Calculated properties

RPBE//rev-vdW-DF2 run on the reaction cyclo[C(CH(CH2)(CH3))CHCC(CH3)(O)CHCH]* + O* → cyclo[C(CH(CH2)2)CHCC(CH3)(O)CHCH]* + OH* on Ru(10-15) finished: activation barrier with respect to the separately adsorbed reactants = 2.26 eV